DFT results

Q: What does r2SCAN give for triclinic Sr₂AgIrO₆ in #2?
A: The electron effective mass along an axis tilted 5 degrees from [1−10] is 1.8 m0, the electron effective mass m_e* at 6° from c is 3.0 m0 and the electron effective mass along an axis tilted 10 degrees from [110] is 14 m0.

Task: estimate the r2SCAN result for triclinic Li₇Nb₈O₂₄ in #1.
Answer: electron effective mass along an axis tilted 6 degrees from [110] 14 m0 and m_e* (29° from [100]) 21 m0

Task: estimate the r2SCAN+rVV10 result for rhombohedral Tl₃Tm₃US₈ in #166.
Answer: effective mass of electrons in the (001) plane 2.5 m0

Q: What does r2SCAN give for rhombohedral RbIn(SeO₄)₂ in #148?
A: The effective mass of electrons in the (001) plane is 0.51 m0 and the electron effective mass along the c axis is 0.77 m0.

Q: What does r2SCAN+rVV10 give for trigonal Pb₂Sb₂Te₅ in #164?
A: The effective mass of electrons in the (001) plane is 0.22 m0 and the electron effective mass along the c axis is 0.69 m0.

Q: What does r2SCAN give for hexagonal Ca₆VN₅ in #193?
A: The effective mass of electrons in the (001) plane is 15 m0 and the electron effective mass along the c axis is 0.35 m0.

Task: estimate the r2SCAN+U result for triclinic Ca₃MgFe₂(CO₃)₆ in #2.
Answer: m_e* (3° from [100]) 4.1 m0 and electron effective mass at 3° from the normal to the ac plane 4.3 m0

Task: estimate the r2SCAN result for monoclinic K₅CmMo₄O₁₆ in #10.
Answer: b-axis electron effective mass 1.6 m0, m_e* (3° from [100]) 6.6 m0 and effective electron mass at 3° to the ab-plane normal 41 m0

Q: What does r2SCAN+rVV10 give for monoclinic MgGeO₃ in #11?
A: The b-axis electron effective mass is 0.32 m0, the electron effective mass m_e* at 2° from c is 0.44 m0 and the electron effective mass at 2° from the normal to the bc plane is 0.45 m0.

Q: What does r2SCAN give for CsBa2(N3)5 in Pnma?
A: The b-axis electron effective mass is 0.63 m0, the electron effective mass along [100] is 2.2 m0 and the electron effective mass along the c axis is 2.2 m0.

Task: estimate the r2SCAN+rVV10 result for monoclinic C₃H₆N₁₀O in #14.
Answer: electron effective mass along [100] 3.2 m0

Task: estimate the r2SCAN+rVV10 result for monoclinic CrSbS₄ in #12.
Answer: b-axis electron effective mass 0.92 m0, electron effective mass m_e* at 2° from c 1.3 m0 and electron effective mass at 2° from the normal to the bc plane 10 m0

Task: estimate the r2SCAN+rVV10 result for monoclinic C₅H₄CaN₂O₅ in #14.
Answer: electron effective mass along the c axis 1.5 m0, b-axis electron effective mass 3.3 m0 and electron effective mass m* parallel to the reciprocal axis a* 21 m0

Q: What does r2SCAN give for triclinic Zn₂P₄O₁₂·8H₂O in #2?
A: The electron effective mass along an axis tilted 17 degrees from [1−10] is 0.50 m0, the electron effective mass m_e* at 15° from c is 0.51 m0 and the electron effective mass along an axis tilted 26 degrees from [111] is 0.53 m0.

Task: estimate the r2SCAN+rVV10 result for trigonal RbCaScBr₆ in #163.
Answer: effective mass of electrons in the (001) plane 33 m0 and electron effective mass along the c axis 30 m0

Q: What does r2SCAN give for trigonal Sc₄In₂O₉ in #165?
A: The effective mass of electrons in the (001) plane is 0.53 m0 and the electron effective mass along the c axis is 0.55 m0.

Q: What does r2SCAN give for monoclinic SrRuO₃ in #8?
A: The b-axis electron effective mass is 7.3 m0, the effective electron mass at 6° to the ab-plane normal is 8.3 m0 and the m_e* (6° from [100]) is 28 m0.

Task: estimate the r2SCAN result for LiHgPO4 in P-421m.
Answer: effective mass of electrons in the (001) plane 0.35 m0 and electron effective mass along the c axis 0.76 m0

Task: estimate the r2SCAN+rVV10 result for monoclinic La₂YIn₃Te₆ in #12.
Answer: electron effective mass along [100] 0.44 m0, b-axis electron effective mass 0.68 m0 and out-of-plane (⊥ ab) electron effective mass m* 1.9 m0

Task: estimate the r2SCAN result for ScWN3 in R3c.
Answer: effective mass of electrons in the (001) plane 0.59 m0 and electron effective mass along the c axis 0.93 m0

Q: What does r2SCAN give for LaTaN3 in Cm?
A: The electron effective mass along an axis tilted 9 degrees from [10−1] is 0.66 m0, the b-axis electron effective mass is 1.0 m0 and the effective electron mass at 30° to the ab-plane normal is 1.3 m0.

Task: estimate the r2SCAN+rVV10 result for RbK2TlI4 in P2/m.
Answer: b-axis electron effective mass 0.35 m0, effective electron mass at 6° to the ab-plane normal 0.61 m0 and m_e* (6° from [100]) 1.8 m0

Q: What does r2SCAN+U give for Bi2NiMnO6 in C2/c?
A: The electron effective mass m_e* at 9° from c is 0.63 m0, the electron effective mass at 9° from the normal to the bc plane is 0.64 m0 and the b-axis electron effective mass is 0.68 m0.

Q: What does r2SCAN give for Na6Si2S7 in C2/c?
A: The electron effective mass at 21° from the normal to the bc plane is 0.38 m0 and the effective electron mass m*_e (⊥ to that direction) is 0.37 m0.